Computed values

Calculations on CaOsPtSi₂ (space group I-4m2, tetragonal) with DFT-LDA yield a heat of formation of -0.80 eV per atom.
Calculations on WMo₂TaSe₈ (space group P3m1, trigonal) with SevenNet-0 (machine-learned potential) (remark: doubtful: it includes the strain energy of another functional's geometry) yield a heat of formation of -0.71 eV per atom.